- tetragonal NaCsSe [P4₂/mmc]: DFT-HSE06 (remark: without LO-TO splitting) ω_max(Γ) 136 cm-1
- cubic AlIrTiMg [F4̄3m]: PET-OMAD-S (machine-learned potential) (remark: without LO-TO splitting) ω_max(Γ) 360 cm-1